Calculated properties

HSE06 hybrid DFT gives interstitial H near the interface of amorphous Al2O3 on β-Ga2O3(-201) (0.2 Å into the β-Ga2O3 from interface 1, bonded to 1 O at charge +1, bonded to 3 Al at charge -1) (remark: one site in one model; one charge is only metastable; includes a wider rearrangement of the stack; not converged with the cell's size; this method missed its lab check) a (+1/0) charge-state transition level above the valence-band edge of β-Ga$_{2}$O$_{3}$ of 5.83 eV, a transition level below conduction band of β-Ga2O3 (+1/0) of -1.63 eV, an ε(+1/0) − E$_{VBM}$, a-Al$_{2}$O$_{3}$ of 5.14 eV, a trap depth below the conduction band of amorphous Al$_{2}$O$_{3}$, +1/0 transition of 0.29 eV, a (+1/-1) charge-state transition level above the valence-band edge of β-Ga$_{2}$O$_{3}$ of 4.30 eV and a transition level below conduction band of β-Ga2O3 (+1/-1) of -0.11 eV.
HSE06 hybrid DFT predicts that a missing O atom near the interface of noncrystalline SiO$_{2}$ with the β-Ga$_{2}$O$_{3}$($\bar{2}$01) surface (site in the amorphous SiO$_{2}$ film, 5.8 Å off interface 2, CN = 2 (Si)) (remark: one site in one model; not converged with the cell's size; this method missed its lab check) has a (+2/0) charge-state transition level above the valence-band edge of β-Ga$_{2}$O$_{3}$ of 2.67 eV, a transition level below conduction band of β-Ga2O3 (+2/0) of 1.52 eV, an ε(+2/0) − E$_{VBM}$, a-SiO$_{2}$ of 3.21 eV and a trap depth below the conduction band of amorphous SiO$_{2}$, +2/0 transition of 4.26 eV.